film of cubic TbN (100) on tetragonal BaTiO3 (100)
functional: r²SCAN+rVV10 with HSE06 band edges
remark: 4f levels left out
barrier height for holes going from the film to the substrate: 1.49 eV
barrier height for electrons going from the substrate to the film: -1.06 eV

Fm-3m Au(100) on R-3m Ba2PCl(10-14)
functional: r²SCAN+rVV10
remark: this method failed a lab check: work of separation
work of separation: 1.37 J/m²

cubic ScSb (100)/tetragonal Ca4P2O (001) interface
functional: r²SCAN+rVV10
remark: this method failed a lab check: work of separation
work of separation: 0.627 J/m²

orthorhombic Ir3Si4 (100)/cubic Cu (110) interface, coincidence cell 4
functional: r²SCAN+rVV10
work of separation: 3.39 J/m²
shortest nearest-neighbour distance across the interface: 2.24 Å
contact potential difference: 0.0781 eV

AlCu on amorphous SiO2
functional: r2SCAN meta-GGA
remark: a learned potential made the glass
Φm,eff: 4.12 eV
vacuum work function of the separated metal slab: 4.36 eV
unrelaxed interfacial separation energy per unit area: 0.535 J/m²

film of cubic CaO (100) on cubic GaAs (110)
functional: r²SCAN+rVV10 with HSE06 band edges
barrier height for holes going from the film to the substrate: -1.77 eV
barrier height for electrons going from the substrate to the film: 2.24 eV

hexagonal AlN (10-10)/tetragonal Ba2HfS4 (001) interface
functional: r²SCAN+rVV10
work of separation: 1.76 J/m²
shortest nearest-neighbour distance across the interface: 2.37 Å
interfacial dipole energy: 1.90 eV

trigonal NiTe2 (0001)/orthorhombic BaZnOS (001) interface
functional: r²SCAN+rVV10
shortest nearest-neighbour distance across the interface: 3.38 Å
interfacial dipole energy: 0.609 eV

hexagonal CrSb (10-10) on a cubic GaP (100) substrate
functional: r²SCAN+rVV10 with HSE06 band edges
remark: this method failed a lab check: a barrier's change between two metals on one substrate
electron Schottky barrier: 1.37 eV
hole Schottky barrier: 0.841 eV

cubic Pb (110) on a cubic KZnF3 (110) substrate
functional: r²SCAN+rVV10 with HSE06 band edges
remark: this method failed a lab check: a barrier's change between two metals on one substrate
electron Schottky barrier: 1.21 eV
hole Schottky barrier: 5.17 eV

ZrPdGe (Pnma)
functional: r2SCAN meta-GGA
E_form: -0.9 eV per atom

Cmc21 Si2N2O(100) on I4/mcm KInTe2(211)
functional: r²SCAN+rVV10 with HSE06 band edges
barrier height for holes going from the film to the substrate: -2.51 eV
barrier height for electrons going from the substrate to the film: 2.53 eV